Computed values

## Al<sub>2</sub>MnCu (#123), (110)-oriented surface, d<sub>slab</sub> = 7.9 Å
r2SCAN results
net spin moment: 0.75 μ_B/atom

## Pt<sub>3</sub>CuAl<sub>4</sub> (#146)
r2SCAN+rVV10 results
remark: doubtful
near-Fermi-level density of states (DOS, window half-width ≈ 0.4 eV): 0.211 states/eV per atom